Computed values

Fr2KAl3F12 (#166) | r2SCAN | m* of holes parallel to the (001) plane: 12 m0 | hole eff. mass (c direction): 32 m0
LiCa2SiN3 (#14) | r2SCAN | mh* at 9° from [101]: 2.6 m0 | hole effective mass along b: 5.5 m0 | hole effective mass at 21 degrees from the crystallographic a direction: 10 m0
Zn2Co3O8 (#2) | r2SCAN+U | mh* (12° from c): 1.7 m0 | hole effective mass at 12° from the normal to the ac plane: 3.7 m0 | hole effective mass at 14 degrees from the crystallographic a direction: 7.4 m0
RbLi3Np2S6 (#12) | r2SCAN+rVV10 | hole effective mass along b: 0.81 m0 | effective mass of holes in the a direction: 4.2 m0